Computed values

With TASK on r²SCAN+rVV10 geometries, we obtain for a hexagonal wurtzite Al0.67Sc0.33N(0001) slab between the Ti-terminated (111) surfaces of two TiN electrodes shorted together (8 cation planes thick, ordered alloy with zigzag chains of the rarer cation, rock-salt TiN strained to fit the film, abrupt single-domain model, with 1 N removed and 1 O added for each outermost cation at its top interface, polarized away from the top interface) (remark: not checked against measurements; the electrode is strained by up to 5.6%) an electron barrier shift ΔΦ_e at the upper interface (nonstoichiometric minus stoichiometric) of 0.40 eV.
Calculations on a wurtzite Al0.67Sc0.33N(0001) capacitor with short-circuited Mo(110) electrodes (8 cation planes thick, ordered alloy with zigzag chains of the rarer cation, bcc Mo strained to fit the film, single domain, with Ga in place of all the outermost cations at its top interface, polarized away from the top interface) with r²SCAN+rVV10 (remark: not checked against measurements; an interface reacted) yield an electron barrier shift ΔΦ_e at the upper interface (nonstoichiometric minus stoichiometric) of -0.41 eV.